DFT results

Task: estimate the HISS result for interstitial Si near the interface of Si4O5N2 on Si(001) (0.3 Å into the amorphous Si4O5N2 from interface 1, bonded to 1 N + 3 Si at charge +2, bonded to 1 O + 2 Si at charge -2) (remark: one site in one model; one charge is only metastable; includes a wider rearrangement of the stack; the defect moves or rebonds away from this site; not converged with the cell's size; the same calculation in HSE06 missed its lab check).
Answer: transition level above valence band of Si (+2/0) -0.34 eV and transition level above valence band of Si (+1/0) -1.07 eV

Task: estimate the r²SCAN result for interstitial B near the interface of HfO2/SiO2 on Si(001) (model 2) (0.0 Å into the amorphous SiO2 from interface 3, the second interface of SiO2 with HfO2, bonded to 2 O at charge +3, bonded to 2 Hf + 1 O at charge -1) (remark: one site in one model; one charge is only metastable; a lower electronic state wasn't relaxed; the same calculation in HSE06 missed its lab check).
Answer: transition level above valence band of Si (0/-1) 1.48 eV

Q: What does r²SCAN give for interstitial O near the Si(110)/SiO₂ interface (depth of 4.8 Å in amorphous SiO₂ from interface 1, 2 Si neighbor(s) in charge state 0, 2 Si neighbor(s) in charge state -2) (remark: one site in one model; one charge is only metastable; the defect moves or rebonds away from this site; not converged with the cell's size; its depth differs with its charge; the same calculation in HSE06 missed its lab check)?
A: The transition level above valence band of Si (0/-2) is -0.32 eV and the transition level above valence band of Si (-1/-2) is -0.94 eV.

Task: estimate the r²SCAN result for H_i near the interfaces of the Hf₀.₅Zr₀.₅O₂/SiO₂/Si(001) stack (0.7 Å inside amorphous SiO₂ from interface 1 between SiO₂ and the upper (001) surface of Si, coordinated by 2 Si (q = +1) or 1 Si (q = -1)) (remark: one site in one model; a metastable level in HSE06; its rebonding leaves an atom further out short of a bond; its depth differs with its charge; the same calculation in HSE06 missed its lab check).
Answer: transition level above valence band of Si (+1/0) 0.51 eV